Compound; Theory; Remark; Activation energy for Mo self-interstitial migration along [33-1] [eV]
Mo self-diffusion along the Σ19 (116)[1-10] symmetric tilt grain boundary in bcc Mo; DFT (r2SCAN); "this method missed its lab check; may depend on the cell's width"; 2.72